Calculated properties

Q: What does DFT-r2SCAN give for Hf2Ta3Rh [R-3m]?
A: The mean density of states in a window of roughly ±0.2 eV centred on E_F is 0.390 states/eV per atom, the ħω_p (directional average) is 3.294 eV, the basal-plane Drude plasma energy ħω_p is 2.982 eV, the unscreened plasma frequency along c is 3.843 eV, the ρ × λ (directional average) is 22.33 10⁻¹⁶ Ω m² and the product of resistivity and electron mean free path in the ab plane is 27.25 10⁻¹⁶ Ω m².

Task: estimate the DFT-r2SCAN result for trigonal PbGe8Si3 [P3m1] (under 1 GPa).
Answer: average volume per atom 23.0 A^3/atom

Task: estimate the DFT-PBEsol result for rhombohedral BaNiLiGa intermetallic [R3m].
Answer: elastic stiffness coefficient c13 22.29 GPa, elastic stiffness coefficient c33 50.78 GPa, elastic stiffness coefficient c44 8.51 GPa, ν (Hill average) 0.349, isotropic aggregate V_P 3.388 km s⁻¹ and aggregate shear-wave velocity V_S 1.631 km s⁻¹

Task: estimate the HSEsol result for tetragonal CaCu2SiTe4 [I-42m].
Answer: calculated lowest direct band-gap energy E_dir 2.246 eV and directionally averaged hole effective mass (harmonic mean) 0.461 mₑ

Task: estimate the DFT-PBEsol result for tetragonal In2Au4PBi [I4/mmm].
Answer: calculated density 12.05 g cm⁻³, average distance from each atom to its closest neighbor 2.680 Å, a-axis lattice constant 5.580 Å, c-axis lattice parameter 11.13 Å and ⟨d⟩ from the P site to its 6 NNs 2.696 Å

Task: estimate the DFT (LDA) result for LaHCl2 [R3m] (remark: doubtful).
Answer: directionally averaged hole effective mass (harmonic mean) 2.082 mₑ

Q: What does DFT (LDA) give for tetragonal IrNiSn4 intermetallic [P4/mmm] (with the lattice vectors of CoNiSn4)?
A: The mean density of states in a window of roughly ±0.2 eV centred on E_F is 0.310 states/eV per atom.

Task: estimate the DFT-PBEsol result for hexagonal rubidium zinc phosphide (RbZnP) [P63/mmc].
Answer: Debye temperature from elastic wave velocities 295.6 K

Task: estimate the SevenNet-0 (machine-learned potential) result for Zr4GaO2S [P-6m2].
Answer: Hill shear modulus 28.29 GPa, VRH Young's modulus 79.59 GPa, elastic stiffness coefficient c11 194.3 GPa, elastic stiffness coefficient c12 150.0 GPa, elastic stiffness coefficient c13 104.0 GPa and elastic stiffness coefficient c33 184.4 GPa

Task: estimate the optB88-vdW result for VCu3 [Pm-3m].
Answer: wavenumber of the lowest-lying optical phonon at the Brillouin zone centre (negative if imaginary) 154.4 cm^-1

Task: estimate the DFT-r2SCAN result for hexagonal yttrium disilicide (+2.4% [0001]/[1-100] shear strain).
Answer: mean density of states in a window of roughly ±0.2 eV centred on E_F 0.553 states/eV per atom, mean magnitude of the group velocity on the Fermi surface 7.392 10⁵ m/s, ΔE vs. the undeformed cell 1.720 meV/atom and τ 1.193 GPa

Task: estimate the DFT-PBEsol result for trigonal calcium lead tungsten oxide (CaPbWO6) [P312].
Answer: Hill shear modulus 34.78 GPa, VRH Young's modulus 92.55 GPa, elastic stiffness coefficient c11 192.7 GPa, elastic stiffness coefficient c12 118.8 GPa and elastic stiffness coefficient c13 51.57 GPa

Task: estimate the PET-MAD-S 1.6 (machine-learned potential) result for trigonal potassium lithium beryllium arsenide (KLiBe2As2) [P-3m1] (remark: without LO-TO splitting).
Answer: highest phonon wavenumber at q = 0 (without LO–TO splitting) 577 cm^-1

Task: estimate the HSE06+D3(BJ) result for monoclinic SiS2F5 [C2/m] (with the lattice vectors of SiSe2F5).
Answer: mean density of states in a window of roughly ±0.2 eV centred on E_F 0.133 states/eV per atom

Task: estimate the DFT-r2SCAN result for tetragonal CSi2 [I-4m2] (remark: without LO-TO splitting).
Answer: highest phonon wavenumber at q = 0 (without LO–TO splitting) 732 cm^-1

Task: estimate the HSE12s result for orthorhombic Ti2V2C3N [Cmmm].
Answer: calculated E_g 0.00 eV

Task: estimate the r2SCAN+SOC result for monoclinic Hf2Ti4C3N [C2].
Answer: mean density of states in a window of roughly ±0.4 eV centred on E_F 0.446 states/eV per atom and ΔH_mix relative to HfTi2N2 (Immm) and HfTi2C2 (Immm) -18.54 meV/atom

Q: What does DFT (LDA) give for orthorhombic Mg2CrSO8 [Amm2]?
A: The Hill shear modulus is 50.39 GPa, the VRH Young's modulus is 123.5 GPa, the max. Γ phonon freq. (computed cell) is 1206 cm^-1, the ν (Hill average) is 0.226, the isotropic aggregate V_P is 6.612 km s⁻¹ and the aggregate shear-wave velocity V_S is 3.935 km s⁻¹.

Task: estimate the DFT (LDA) result for monoclinic Zn6SSe2Te3 [Pm].
Answer: average volume per atom 24.3 A^3/atom

Q: What does DFT-PBEsol give for cubic BaSrCdMoO6 [F-43m]?
A: The wavenumber of the lowest-lying optical phonon at the Brillouin zone centre (negative if imaginary) is -164.9 cm^-1, the average ε_∞ is 5.163, the long-wavelength refractive index n_∞ averaged over polarisation directions is 2.272 and the linear birefringence (e-ray index minus o-ray index) is 0.000.

Q: What does DFT-r2SCAN give for hexagonal HfNbCGa [P63mc]?
A: The average volume per atom is 15.2 A^3/atom.

Q: What does DFT-HSE06 give for tetragonal Rb5AuO2Te [P4/mmm] (with the lattice vectors of Rb5AgO2Te) (remark: without LO-TO splitting)?
A: The highest phonon wavenumber at q = 0 (without LO–TO splitting) is 577 cm^-1.

Q: What does DFT-r2SCAN give for AgNiIn3 [P3m1]?
A: The intrinsic resistivity at 300 K is 10.2 uOhm cm.

Q: What does MVS give for hexagonal potassium barium antimonide (KBaSb) [P63/mmc]?
A: The effective mass of electrons is 0.33 mₑ.